α-cristobalite SiO$_{2}$(101) at a surface chlorine coverage of 4.9 nm⁻², C atom (in C2H6Al; bonded to 3 H and Al; one of 2 alike) of reacted AlMe3 (split into C2H6AlCl (with Cl from the slab, with no bond to the surface) and CH3 (on Si)), surface coverage 0.61 nm⁻²
functional: r²SCAN on r²SCAN+rVV10 geometries
remark: other products may be lower
Bader effective charge of carbon in the ground state: -0.75 e
Bader atomic charge q(C) in the core-hole final state, hole charge counted: -1.38 e
Bader electron gain ΔN of the adsorbate in response to core ionization (overestimates the transferred charge): 0.11